First-principles data

Within DD-r2SCAN, Ta replacing Hf complexed with N replacing O (TaHf–NO) in m-HfO₂ (O sublattice position coordinated by 4 Hf atoms, mean separation 2.20 Å, total spin magnetization 1 μB (charge state +1), 0 μB (charge state 0), metastable state of the +1 defect) (remark: one charge is never the lowest (negative U); the host also self-traps holes; such barriers missed their lab check, and real ones can be far lower) is found to have a classical capture barrier from the configuration-coordinate curves (hole capture at charge 0) of 0.07 eV and a Marcus capture barrier (hole capture at charge 0) of 0.04 eV.

Mg on Zr's site next to a vacancy of O in monoclinic ZrO2 in P21/c (charge +1, spin 1/2, on the O site with 3 Zr at a mean 2.09 Å, about C1 symmetry, nucleus: O with 3 Zr at 2.05 to 2.20 Å, 2.6 Å from the atom with the most spin) was studied in HSE06 hybrid DFT (remark: this charge is never the stable one), where its principal ¹⁷O hyperfine value (smallest in size) equals -3.75 MHz, its principal ¹⁷O hyperfine value (middle in size) equals -4.18 MHz, its principal ¹⁷O hyperfine value (largest in size) equals -40.2 MHz and its core-polarization part of the isotropic ¹⁷O hyperfine coupling equals 10.1 MHz.

Within PBEsol on r2SCAN+rVV10 geometries, ferroelectric orthorhombic (Pca2_1) Hf₀.₅Zr₀.₅O₂(111) sandwiched between short-circuited Ir(111) electrodes (6 cation planes thick, ordered alloy, fcc Ir strained to fit the film, abrupt single-domain model, polarization counted from cubic fluorite, with 1/2 O removed and 1/2 F added for each outermost cation at its top interface) (remark: not checked against measurements) is found to have a difference between the polarities in the two interfaces' mean electron barrier (polarized up minus down) of 0.03 eV and an energy difference between the polarities (polarized up minus down) of -0.05 J/m².

Within DFT (PBEsol), the band of the wag of NH2 bonded to Ga (one mode per cell) at the reacting site after the step N-H* + SiMe3(NMe2) → N-SiMe3* + HNMe2 on GaN(10-10), with one NH2 on each top Ga and one H on each top N (1.0 nm² cell) (remark: not checked against measurements; another conformer than in r2SCAN+rVV10; the product may have lower forms; rough, from few k-points) is found to have an infrared intensity (per cell, summed over both in-plane directions) of 130 km/mol.

The band of the Si-O stretch of OH bonded to Hf and Si (one mode per cell) at the reacting site after the step O-HfBr3* + NH3 → O-HfBr2(NH2)* + HBr (earlier: HfBr4 binds at O-H and loses Br as HBr) on OH-terminated α-cristobalite SiO₂(101) with 4.9 single Si-OH groups per nm² (cell covering 1.6 square nanometres) was studied in HSE06-D3(BJ) (remark: such values missed their lab check in r2SCAN+rVV10; the product may have lower forms), where its harmonic wavenumber equals 839 cm-1.

Within optB88-vdW//rev-vdW-DF2, the reaction Ir(MeCp)(cod)* → Ir(MeCp)* + cod* on Ir(111) precovered with 5.6 NH per nm² (1.61 nm² cell, cod: 1,5-cyclooctadiene) (remark: the same calculation in rev-vdW-DF2 missed its lab check on clean surfaces' barriers; the layer has a lower arrangement that the search missed; the search may have missed a lower arrangement of the layer; the path may rise further; only an estimate, as no saddle converged) is found to have an activation barrier from the adsorbed reactant of 2.21 eV and an energy of the transition state relative to the gas-phase reactant of 0.90 eV.

Argon trapped by the aluminum vacancy in AlTi in #123 was studied in r2SCAN meta-GGA (remark: not checked against measurements; run without spin, though r2SCAN would give the crystal moments), where its log10 of the vacancies per host atom needed to trap half of the Ar (100 °C) equals -63.5, its log10 of the vacancies per host atom needed to trap half of the Ar (400 °C) equals -35.6 and its log10 of the vacancies per host atom needed to trap half of the Ar (800 °C) equals -22.6.

atomic I adsorbed on Si-terminated Mo3Si(110) precovered with 11.8 Si per nm² (1.35 nm² cell) was studied in rev-vdW-DF2 (remark: this method missed its lab check on clean surfaces; the surface itself rearranges), where its adsorption energy (negative if bound) equals -2.53 eV and its change in adsorption energy from the clean surface (positive if weaker) equals 0.03 eV.

Within r2SCAN+rVV10, one Zr atom on free-standing monolayer InSe with one Se vacancy in the upper face (at the transition state for passing through) is found to have a height above the sheet's mid-plane of 2.73 Å, a Bader charge of Zr of 1.35 e, a Hirshfeld moment of Zr of 0.00 μB, a net spin moment of 0.0 μB, a shortest Zr-Se distance of 2.73 Å and a shortest Zr-In distance of 2.75 Å.

K on Hf's site in HfSiO4 in I41/amd (in the growth that favours it most, with chemical potentials relative to the elements of -2.91 eV for K and -9.21 eV for Hf) was studied in r2SCAN with HSE06 band edges + a polaron self-interaction correction (remark: not checked against measurements), where its formation energy with Fermi level at valence band top (charge -2) equals 11.75 eV.

*RhCl(CO)₂ → *Rh(CO)₂ + *Cl on Rh(111) predosed with zinc to 15.9 atoms nm⁻² (1.01 nm² of surface per periodic cell) was studied in optB88-vdW//rev-vdW-DF2 (remark: the same calculation in rev-vdW-DF2 missed its lab check on clean surfaces' barriers; it may split as it lands), where its activation barrier from the adsorbed reactant equals 0.06 eV.

Within r2SCAN meta-GGA, an O atom (neighbours Ga at 1.83 Å (which has 4 O), Ga at 1.97 Å (5 O), In at 2.07 Å (4 O); 2.43 Å from the defect) at an O vacancy holding one H (charge +1; as H on metal; the missing O was bonded to 1 In and 2 Ga; nearest metals Ga at 1.7 Å, In at 2.2 Å, Ga at 2.8 Å, Ga at 3.0 Å and Ga at 3.3 Å) in a-In-Ga-O (cation ratio In:Ga = 1:5) (remark: such values missed their lab check; a learned potential made the glass; includes a lasting rearrangement of the glass) is found to have a quadrupole coupling C_Q of ¹⁷O of 5.67 MHz and a field-gradient asymmetry η of 0.58.

scission of the Ge–O linkage in Ge(GeH₃)(OH)₂–OGeH₃ (cluster representing the native oxide on Ge) by the OH⁻ anion in water (3 added explicit waters, c(etchant) = 1 mol/L, along the associative path) was studied in r2SCAN-D4/SMD//B3LYP-D4 (remark: this method missed its lab check), where its Gibbs energy of the reactant complex relative to the separated reactants (25 °C) equals 2.1 kJ/mol, its Gibbs energy of the first transition state relative to the separated reactants (Ge-O forms, 25 °C) equals 27.2 kJ/mol, its Gibbs energy of the intermediate relative to the separated reactants (adduct, 25 °C) equals 9.3 kJ/mol, its Gibbs energy of the second transition state relative to the separated reactants (Ge-O breaks, 25 °C) equals 24.0 kJ/mol and its Gibbs energy of the product complex relative to the separated reactants (25 °C) equals 0.1 kJ/mol.

Within HSE06 on r2SCAN+rVV10 geometries, a bilayer of GaSe-type In2SSe (S-In-In-Se from the bottom) in AbbA CbbC stacking (sites lettered from the bottom, anions in capitals) (remark: not checked against measurements) is found to have a valence band maximum relative to the vacuum above (at 0.19 of the way from Γ to K) of -6.211 eV, a share of the valence band maximum on layer 1 from the bottom of 61 %, a share of the valence band maximum on layer 2 from the bottom of 39 %, a conduction band minimum relative to the vacuum above (at Γ) of -4.193 eV, a share of the conduction band minimum on layer 1 from the bottom of 34 % and a share of the conduction band minimum on layer 2 from the bottom of 66 %.

Vanadium replacing Ga in beta-Ga₂O₃ in #12 (charge 0, spin 1, on the Ga site with 6 O at a mean 2.00 Å, about Cs symmetry, nucleus: Ga with 6 O at 1.94 to 2.08 Å, 3.11 Å from the atom with the most spin, mean of 2 alike) was studied in HSE06 hybrid DFT (remark: the isotropic part lacks core polarization), where its principal ⁶⁹Ga hyperfine value (smallest in size) equals 17.4 MHz, its principal ⁶⁹Ga hyperfine value (middle in size) equals 17.4 MHz and its principal ⁶⁹Ga hyperfine value (largest in size) equals 19.7 MHz.

Within r2SCAN meta-GGA, a missing N atom complexed with Ca replacing Al (VN–CaAl) in AlN (spin-polarized, total moment 0 μB at charge state +2 and 1 μB at charge state +1) (remark: such energies were too low in their lab check) is found to have a vertical emission energy if radiative (electron capture at charge +2) of 2.91 eV and a vertical photoionization energy (hole release from charge +2) of 1.99 eV.

Within r2SCAN on HSE06 geometries, a vacancy of O next to a vacancy of O in InGaZnO4 in P2/m (Ga and Zn ordered in rows, charge +1, spin 1/2, on the O site with 3 In and 1 Zn at a mean 2.12 Å and the O site with 3 In and 1 Zn at a mean 2.12 Å, about C2h symmetry, nucleus: O with 1 Ga at 1.95 Å and 3 In at 2.18 to 2.26 Å, 2.18 Å from the atom with the most spin, mean of 4 alike) (remark: this charge is never the stable one; in a test radical the isotropic part was over 25% off the all-electron value) is found to have an isotropic ¹⁷O hyperfine coupling a of -21.1 MHz and an axial ¹⁷O hyperfine coupling b (A∥ = a + 2b) of -4.49 MHz.

An O atom (bonded to 3 Ga and 1 Zn at 1.85 to 2.36 Å) in amorphous In-Ga-Zn-O (In:Ga:Zn = 1:2:1) (sample 7, generated by quenching, no defect introduced) was studied in HSE06 on r2SCAN geometries (remark: such values missed their lab check; a learned potential made the glass), where its quadrupole coupling C_Q of ¹⁷O equals 2.93 MHz.

the gas-phase dissociative electron attachment e⁻ + SnMe3(NiPr2) → SnMe2(NiPr2)⁻ + CH3 was studied in B2GP-PLYP-D3(BJ)//ωB97X-D3(BJ) (remark: not checked against measurements), where its thermochemical threshold energy at 0 K equals 1.02 eV.

The reaction GaCH3(g) + NH2* → NH(GaH(CH3))* (insertion in a surface bond) at a surface In atom on (0001) surface of InN, hydrogen-terminated away from the reaction site (H adatoms at 0.75 per surface atom, one of them on an adjacent In, 1.30 nm² cell) was studied in rev-vdW-DF2//r2SCAN+rVV10 (remark: not checked against measurements; the surface rearranged as it relaxed), where its reaction energy (from the separated reactants to the product) equals -1.33 eV.

Y replacing Hf complexed with Ta replacing Hf (YHf–TaHf) in ordered Hf₀.₅Zr₀.₅O₂ in #7 (polar orthorhombic phase, Hf and Zr in alternate (001) planes, charge 0, atom: O with 1 Ta at 1.89 Å, 1 Zr at 2.24 Å and 1 Y at 2.33 Å, 1.9 Å from the defect) was studied in PBEsol ΔSCF on r2SCAN geometries (remark: such values missed their lab check), where its core-level O 1s binding-energy shift (relative to the same site in the perfect crystal) equals 0.33 eV and its core-level O 1s binding-energy shift (relative to the mean over O's sites in the perfect crystal) equals 0.10 eV.

An O atom (bonded to 3 In; 3.54 Å from the defect) at interstitial H (charge -1; as H on metal; nearest metals Ga at 1.7 Å, In at 1.9 Å, Zn at 2.8 Å, Zn at 2.9 Å and Zn at 3.2 Å) in amorphous In-Ga-Zn-O (In:Ga:Zn = 1:1:2) was studied in r2SCAN meta-GGA (remark: such values missed their lab check; a learned potential made the glass; usually not the lowest form at this charge), where its quadrupole coupling C_Q of ¹⁷O equals 5.84 MHz and its field-gradient asymmetry η equals 0.34.

Within r2SCAN + transition-state theory, interstitial H in amorphous In-Ga-Zn oxide (In:Ga:Zn = 2:3:1) (174-atom sample no. 5) (remark: a learned potential made the glass; the activation energy is too high, to judge by measurements) is found to have a log10 of the diffusivity's Arrhenius prefactor in cm²/s (charge +1, 100 to 400 °C) of -1.4.

Within r2SCAN meta-GGA, Ni at the coincidence boundary between Cu (111) and hexagonal wurtzite AlN (000-1) terminated by N (1 solute per 0.72 nm², 13:9 surface unit cell match, twist angle 13.9°, AlN strain -2.2% and -2.2%) (remark: not checked against measurements; an idealized interface, with no sites tried inside the AlN; the cell's two interfaces act on each other across the thin layer; the conductor would break within itself first; the fracture surfaces are metastable; includes a transfer of charge that parted faces wouldn't have) is found to have a free-surface segregation energy from a substitutional site in bulk Cu (negative if bound) (solute on the AlN fracture surface) of -1.40 eV.